First-principles data

At the rev-vdW-DF2 level, C2H2 adsorbed on a Si-terminated ZrSi2(021) slab (axes c < a < b) shows a d_min(C–Si), adsorbate C to surface Si of 1.89 angstrom, a d_min(C–Zr), adsorbate C to surface Zr of 2.59 angstrom, an adsorbate C–H bond length of 1.10 angstrom and a carbon–carbon bond length in the adsorbate of 1.38 angstrom.
At the rev-vdW-DF2 level, CH2/IrSi(011) (b < a < c setting, Si-terminated) with 7.6 Si/nm² preadsorbed (1.57 nm² cell) shows a d_min(C–Si), adsorbate C to surface Si of 1.92 angstrom and a maximum C-H bond length within the adsorbate of 1.11 angstrom.
According to rev-vdW-DF2, cyclo[C(CH)CHCHCHCH]* on Si-terminated HfSi(210) (b < c < a setting) has a d_min(C–Si), adsorbate C to surface Si of 1.89 angstrom, a d_min(C–Hf), adsorbate C to surface Hf of 2.31 angstrom, a d_min(H–Hf), adsorbate H to surface Hf of 2.20 angstrom and a longest C–C bond in the adsorbed species of 1.45 angstrom.
According to rev-vdW-DF2, CN adsorbed on the Si-terminated Mo3Si(110) surface precovered with 17.7 Si atoms/nm² (1.35 nm² cell) (remark: the surface itself rearranges; the search may have missed a lower arrangement of the layer) has a d_min(C–Si), adsorbate C to surface Si of 1.93 angstrom, a d_min(N–Si), adsorbate N to surface Si of 1.83 angstrom and an adsorbate C–N bond length of 1.42 angstrom.
According to rev-vdW-DF2, cyclo[CH2CH2CH2CH2CH2CH] adsorbed on Si/Ti-terminated C54-TiSi2(131) (axes a < b < c) has a d_min(C–Si), adsorbate C to surface Si of 1.97 angstrom, a d_min(C–Ti), adsorbate C to surface Ti of 2.53 angstrom, a d_min(H–Ti), adsorbate H to surface Ti of 2.13 angstrom and a longest C–C bond in the adsorbed species of 1.54 angstrom.
According to rev-vdW-DF2, cyclo-[CH(SiI3)CHCHCHCH] on Si-terminated Mo5Si3(110) (remark: some starts fell apart, so it may be short-lived) has a d_min(C–Si), adsorbate C to surface Si of 1.92 angstrom, a d_min(C–Mo), adsorbate C to surface Mo of 2.51 angstrom, a maximum I-Si bond length within the adsorbate of 2.47 angstrom, an adsorbate Si–C bond length of 1.90 angstrom and a longest C–C bond in the adsorbed species of 1.55 angstrom.
According to rev-vdW-DF2, CH3N(CH3)CHC(CH2)O adsorbed on the (010) surface of NiSi with mixed Ni/Si termination (lattice parameters b < a < c) has a d_min(C–Si), adsorbate C to surface Si of 2.00 angstrom, a d_min(O–Si), adsorbate O to surface Si of 1.71 angstrom, a d_min(C–Ni), adsorbate C to surface Ni of 2.25 angstrom, a d_min(N–Si), adsorbate N to surface Si of 2.06 angstrom, a longest C–C bond in the adsorbed species of 1.47 angstrom and an adsorbate C–O bond length of 1.34 angstrom.
According to rev-vdW-DF2, CH3 adsorbed on Si-terminated CoSi2(111) precovered with 1.3 iPr-amd per nm² (1.49 nm² cell, iPr-amd: N,N'-diisopropylacetamidinate) has a d_min(C–Si), adsorbate C to surface Si of 1.92 angstrom and an adsorbate C–H bond length of 1.10 angstrom.